Computed values

- green phase BaCuDy2O5: BLYP high-frequency dielectric constant 6.25
- La3Ni [Pnma]: r²SCAN+rVV10 atomization energy per atom 4.56 eV atom⁻¹